First-principles data

W2UK2O10 (Pnma) was studied in r²SCAN, where its r²SCAN energy gap without spin-orbit interaction equals 2.47 eV.

Within r²SCAN, Tl2AgIrCl6 (Fm-3m) is found to have a r²SCAN energy gap without spin-orbit interaction of 1.13 eV.